{"compound": "bare (110) face of tungsten", "system": "reaction Hf(OtBu)4 → Hf(OtBu)3* + OtBu* (Hf(OtBu)4 = tetrakis(tert-butoxo)hafnium) at a full inhibitor layer of butanethiol (bound by BuSH → C4H9S* + ½ H2; 6.1 per nm²), supercell area of 1.48 nm²", "method": "r²SCAN+rVV10", "remark": "not checked against measurements; a surface atom is drawn up, over an unknown barrier; from a constrained structure, not a true saddle", "apparent barrier (transition state vs. separated reactants) [eV]": 9.51, "activation barrier relative to the adsorbed state [eV]": 10.13, "transition-state energy difference between the inhibited and uninhibited surfaces (inhibited − uninhibited, each at its best site) [eV]": 12.42}
{"compound": "a-SiO2 slab with 4.1 surface OH per nm²", "system": "(tert-butylimido)tris(dimethylamido)tantalum adsorbed on a full inhibitor layer of (dimethylamino)trimethylsilane (bound by SiMe3(NMe2) + H* → SiC3H9* + C2H7N; 2.8 per nm²), less one molecule per cell,, supercell area of 1.45 nm²", "method": "r²SCAN+rVV10", "remark": "one patch of a glass that a learned potential made; the slab has a lower form", "shortest H(molecule)–H(inhibitor) distance [angstrom]": 2.23, "Ta height of the precursor above the pristine layer's top heavy atom [angstrom]": 1.9, "Bader net charge of the adsorbate [e]": 0.01}
{"compound": "bare Ru(10-10)", "system": "reaction [C6H5N]H* + MoO2Cl2 → [C6H5N]MoOCl2(OH)* at a full inhibitor layer of aniline (bound by aniline → C6H6N* + ½ H2; 3.3 per nm²), 0.92 nm² cell, gas at 10 Pa", "method": "transition-state theory on r²SCAN+rVV10", "remark": "not checked against measurements; an unconfirmed saddle; its electronic state is in doubt; r2SCAN+rVV10's magnetism here may be an artefact; the product can fall back, so it assumes a further step that takes 1 s; with estimated vibrations", "log10 of the net turnover frequency in s⁻¹ at 250 °C, neglecting competing reactions": -3.3, "log10 of the net turnover frequency in s⁻¹ at 400 °C, neglecting competing reactions": -5.6, "log10 of the net turnover frequency in s⁻¹ at 550 °C, neglecting competing reactions": -7.0}
{"compound": "a-HfO2 slab with 6.7 surface OH per nm²", "system": "HfCl4 adsorbed on a full inhibitor layer of FC6H4NH2 (bound by FC6H4NH2 + OH* → C6H5NF* + H2O; 3.3 per nm²), less one molecule per cell,, supercell area of 1.19 nm²", "method": "transition-state theory on rev-vdW-DF2//r²SCAN+rVV10", "remark": "not checked against measurements; one patch of a glass that a learned potential made; with estimated vibrations", "Arrhenius activation energy of molecular desorption at 250 °C [eV]": 2.29, "log10 of the molecular desorption rate constant in s⁻¹ at 150 °C": -9.1, "log10 of the molecular desorption rate constant in s⁻¹ at 250 °C": -3.9, "log10 of the molecular desorption rate constant in s⁻¹ at 350 °C": -0.3}
{"compound": "clean TiN(100) surface", "system": "reaction Si2Cl6 → SiCl3* + SiCl3* at a full inhibitor layer of aniline (bound by aniline → C6H6N* + ½ H2; 4.5 per nm²), surface cell area 1.78 nm², p = 10 Pa", "method": "transition-state theory on rev-vdW-DF2//r²SCAN+rVV10", "remark": "not checked against measurements; a higher saddle may lie on the way; its electronic state is in doubt; other bonds change too; the inhibitors move aside, over an unknown barrier; with estimated vibrations", "log10 of the first-order rate constant for reaction of the adsorbed species, in s⁻¹, at 400 °C": -11.1}
{"compound": "bare (111) face of copper", "system": "reaction HfCp2Me2 → Hf(C5H5)2Me* + Me* (HfCp2Me2 = bis(cyclopentadienyl)dimethylhafnium), supercell area of 0.88 nm²", "method": "rev-vdW-DF2//r²SCAN+rVV10", "remark": "r2SCAN+rVV10 missed its lab check on barriers; an approximate top, which may be no true saddle; an unconfirmed saddle", "activation barrier relative to the adsorbed state [eV]": 0.71, "apparent barrier (transition state vs. separated reactants) [eV]": 0.02}
{"compound": "bare cubic-phase TaN(100) with a distortion", "system": "reaction Ru(chd)(CO)3 → Ru(chd)(CO)2* + CO* (Ru(chd)(CO)3 = tricarbonyl(1,3-cyclohexadiene)ruthenium), surface cell area 1.54 nm², p = 10 Pa", "method": "transition-state theory on optB88-vdW//r²SCAN+rVV10", "remark": "r2SCAN+rVV10 missed its lab check on sticking probabilities; a structure isn't fully relaxed; its electronic state is in doubt; the ideal slab's distortion is peculiar to this cell; the product can fall back, so it assumes a further step that takes 1 s; the saddle may be that of another motion", "log10 of the net turnover frequency in s⁻¹ at 150 °C, neglecting competing reactions": -1.9, "log10 of the net turnover frequency in s⁻¹ at 250 °C, neglecting competing reactions": -1.2, "log10 of the net turnover frequency in s⁻¹ at 350 °C, neglecting competing reactions": -0.6, "log10 of the net turnover frequency in s⁻¹ at 450 °C, neglecting competing reactions": -0.3}